dissociation of adsorbed SiH$_2$Cl$_2$ into adsorbed SiHCl$_2$ and H on PF$_3$-precovered Co/Si-terminated CoSi(100) (4.3 PF$_3$/nm²), slab cell with a surface area of 1.17 nm² by rev-vdW-DF2 -> Si-H distance in the transition state (breaking bond) 2.21 Å, magnitude of the transition state's imaginary frequency (rigid slab) 364 cm-1, net Bader charge on the adsorbate in the transition state -0.10 e, zero-point correction to the forward barrier -0.05 eV
the reaction SiH2Cl2* → SiHCl2* + H* on Ru/Si-terminated CsCl-type RuSi(110) precovered with 7.2 Cl per nm², 0.97 nm² cell by rev-vdW-DF2 (remark: the surface itself rearranges) -> Si-H distance in the transition state (breaking bond) 2.79 Å, magnitude of the transition state's imaginary frequency (rigid slab) 345 cm-1, net Bader charge on the adsorbate in the transition state -0.06 e, zero-point correction to the forward barrier -0.06 eV